{"compound": "Ga5AlN2As4", "space_group": "Cm, no. 8", "system": "C incorporated on the N sublattice (C_N) (site 1 of 2), 1 in 6", "method": "DFT-PBEsol", "remark": "doubtful: it relaxed to a cell whose proportions differ from the given one's by over 8%", "substitution energy [eV]": 1.63}
{"compound": "TiSn2Pt2Se10", "space_group": "P3m1", "system": "In substituting for Pt (site 1 of 2), 1 in 6", "method": "DFT-r2SCAN", "remark": "doubtful: it includes the strain energy of another functional's geometry", "substitution energy [eV]": -0.02}
{"compound": "Ca2SnO4", "space_group": "Pbam", "system": "P substituting for Sn, 1 in 4", "method": "DFT-HSE06", "substitution energy [eV]": 1.99}
{"compound": "MgCd5S6", "space_group": "P3m1, no. 156", "system": "As incorporated on the S sublattice (As_S) (site 2 of 6), 1 in 18", "method": "DFT (LDA)", "remark": "doubtful: it includes the strain energy of another functional's geometry", "substitution energy [eV]": 2.38}
{"compound": "PtSTe", "space_group": "Pm, no. 6", "system": "Sb incorporated on the Te sublattice (Sb_Te) (site 1 of 4), 1 in 8", "method": "r²SCAN+SOC", "remark": "doubtful: it includes the strain energy of another functional's geometry", "substitution energy [eV]": -0.03}
{"compound": "SnGe6Se3Te4", "space_group": "Cm, no. 8", "system": "In incorporated on the Sn sublattice (In_Sn), 1 in 4", "method": "DFT-PBEsol", "substitution energy [eV]": 0.14}
{"compound": "Rb2Ba3Cu2Sb2S10", "space_group": "P-1, no. 2", "system": "As incorporated on the S sublattice (As_S) (next to 1 Sb), 1 in 20", "method": "DFT-r2SCAN", "substitution energy [eV]": 2.54}
{"compound": "D022 NbPd3", "space_group": "I4/mmm", "system": "Li substituting for Pd (site 2 of 2), 1 in 27", "method": "SevenNet-l3i5 (machine-learned potential)", "substitution energy [eV]": 0.65}
{"compound": "W3Mo2S7Se3", "space_group": "Cm, no. 8", "system": "N incorporated on the S sublattice (N_S) (site 5 of 7), 1 in 14", "method": "r²SCAN+D3(BJ)", "remark": "doubtful", "substitution energy [eV]": 1.70}
{"compound": "Ge6STe5", "space_group": "P1, no. 1", "system": "P incorporated on the Te sublattice (P_Te) (site 4 of 5), 1 in 10", "method": "DFT-HSE06", "substitution energy [eV]": 0.77}
{"compound": "Cu4O3", "space_group": "I4_1/amd, no. 141", "system": "Zn incorporated on the Cu sublattice (Zn_Cu) (4-fold site), 1 in 16", "method": "DFT-r2SCAN", "substitution energy [eV]": -1.22}
{"compound": "NbGe2", "space_group": "P3_212, no. 153", "system": "Zn incorporated on the Ge sublattice (Zn_Ge), 1 in 18", "method": "DFT-PBEsol", "substitution energy [eV]": 0.40}
{"compound": "β-B3Si", "system": "Co incorporated on the B sublattice (Co_B) (site 4 of 4), 1 in 48", "method": "DFT-r2SCAN", "remark": "doubtful: the cell isn't fully relaxed", "substitution energy [eV]": 2.59}
{"compound": "Zr6AuSn", "space_group": "Pm-3, no. 200", "system": "Cd incorporated on the Sn sublattice (Cd_Sn), 1 in 4", "method": "DFT-r2SCAN", "substitution energy [eV]": 1.32}
{"compound": "Mg2SiO4", "space_group": "Cmc2_1, no. 36", "system": "Y incorporated on the Mg sublattice (Y_Mg) (4-fold site), 1 in 12", "method": "DFT-PBEsol", "substitution energy [eV]": 1.36}
{"compound": "α-cristobalite SiO2", "space_group": "P4_12_12, no. 92", "system": "Se incorporated on the Si sublattice (Se_Si), 1 in 8", "method": "DFT-HSE06", "substitution energy [eV]": 8.56}
{"compound": "MgCu2SnTe4", "space_group": "I-42m, no. 121", "system": "Ga incorporated on the Sn sublattice (Ga_Sn), 1 in 4", "method": "DFT-r2SCAN", "substitution energy [eV]": -0.39}
{"compound": "Mo2Ga2C", "space_group": "P6_3/mmc, no. 194", "system": "Al incorporated on the Mo sublattice (Al_Mo), 1 in 16", "method": "DFT-PBEsol", "remark": "doubtful", "substitution energy [eV]": 0.97}
{"compound": "La3InO", "space_group": "R-3m, no. 166", "system": "Tl incorporated on the In sublattice (Tl_In), 1 in 7", "method": "PET-OMAD-S (machine-learned potential)", "substitution energy [eV]": 0.20}
{"compound": "Zr4NiSn", "space_group": "P4/mcc, no. 124", "system": "Cd incorporated on the Sn sublattice (Cd_Sn), 1 in 4", "method": "DFT-HSE06", "substitution energy [eV]": 1.49}
{"compound": "URuSb", "space_group": "P-62m, no. 189", "system": "Pt incorporated on the Ru sublattice (Pt_Ru) (next to 3 Sb and 6 U), 1 in 9", "method": "DFT (LDA)", "remark": "doubtful: it includes the strain energy of another functional's geometry", "substitution energy [eV]": -0.31}
{"compound": "NbW2MoS8", "space_group": "Pmm2, no. 25", "system": "Fe incorporated on the W sublattice (Fe_W) (site 2 of 2), 1 in 4", "method": "DFT-PBEsol", "remark": "doubtful: it includes the strain energy of another functional's geometry", "substitution energy [eV]": 2.91}
{"compound": "LuTaO4", "space_group": "P2/c, no. 13", "system": "Se incorporated on the O sublattice (Se_O) (4-fold site), 1 in 16", "method": "MACE-MPA-0 (machine-learned potential)", "substitution energy [eV]": 5.69}
{"compound": "NbMoSi2C4", "space_group": "P3m1, no. 156", "system": "Sb incorporated on the Si sublattice (Sb_Si) (site 1 of 2), 1 in 8", "method": "DFT-HSE06", "remark": "doubtful: the cell isn't fully relaxed", "substitution energy [eV]": 2.73}
{"compound": "double perovskite Sr2AlTaO6", "space_group": "Fm-3m", "system": "Zn substituting for Al, 1 in 4", "method": "DFT-r2SCAN", "substitution energy [eV]": 6.58}
{"compound": "KAuBr6", "space_group": "P-1", "system": "Ba substituting for K, 1 in 4", "method": "DFT-HSE06", "remark": "doubtful: it includes the strain energy of another functional's geometry", "substitution energy [eV]": -2.13}
{"compound": "Al4N3P", "space_group": "Cmc2_1, no. 36", "system": "C incorporated on the N sublattice (C_N) (site 1 of 2), 1 in 18", "method": "DFT (LDA)", "remark": "doubtful: it includes the strain energy of another functional's geometry", "substitution energy [eV]": 4.59}
{"compound": "Ta2WMoS8", "space_group": "Imm2", "system": "As substituting for S (site 4 of 4), 1 in 16", "method": "HSE06+D3(BJ)", "substitution energy [eV]": 2.22}
{"compound": "LaAuS2", "space_group": "Pbcm, no. 57", "system": "Y incorporated on the La sublattice (Y_La), 1 in 8", "method": "DFT-r2SCAN", "substitution energy [eV]": 0.63}
{"compound": "Sb2Se2Te", "space_group": "R3m, no. 160", "system": "Pb incorporated on the Sb sublattice (Pb_Sb) (next to 6 Se), 1 in 14", "method": "rVV10", "substitution energy [eV]": -0.22}
{"compound": "Pb4Se3Te", "space_group": "P4/mmm, no. 123", "system": "P incorporated on the Te sublattice (P_Te), 1 in 4", "method": "MACE-MPA-0 (machine-learned potential)", "substitution energy [eV]": 1.35}
{"compound": "Mg2WRh3", "space_group": "P4/mmm, no. 123", "system": "Sn incorporated on the Mg sublattice (Sn_Mg), 1 in 8", "method": "vdW-DF3-opt1", "remark": "doubtful: it includes the strain energy of another functional's geometry", "substitution energy [eV]": -0.63}